DFT results

When the B_{P} defect in InP (indium phosphide) (neutral defect with 2 unpaired electrons, concentration 1 × 10²⁰ cm⁻³) is calculated with HSE06 (partly with r2SCAN force constants) + T-matrix and Boltzmann transport (remark: the same calculation in r2SCAN missed its lab check; leaves out scattering by the defect's spin or reorientation; rough, as its electronic state depends on the k-points), the reduction in lattice thermal conductivity at room temperature is 77 % and the added lattice thermal resistivity Δ(1/κ_L) at room temperature is 47 m K/kW.
We ran HSE06 (partly with r2SCAN force constants) + T-matrix and Boltzmann transport on the H_{C} defect in 4H-silicon carbide (4H phase, k site of the C sublattice, net charge -1, off-center relaxation of H, N_def = 1 x 10^20 cm^-3, no phonon scattering by free electrons or holes, mean over directions) (remark: the same calculation in r2SCAN missed its lab check on dopants that give free carriers; the defect's scattering is probably a little low; from a small supercell, whose images affect the defect strongly; rough, as an atom is too loosely held to be harmonic) and found that its reduction in lattice thermal conductivity at room temperature is 80 % and its added lattice thermal resistivity Δ(1/κ_L) at room temperature is 8.4 m K/kW.
When the Gd_{In} defect in bixbyite indium oxide (In(C2) site, charge q = 0, n_def = 1e20 cm⁻³) is calculated with r2SCAN + T-matrix and Boltzmann transport (remark: this method missed its lab check), the reduction in lattice thermal conductivity at room temperature is 5.6 % and the added lattice thermal resistivity Δ(1/κ_L) at room temperature is 4.5 m K/kW.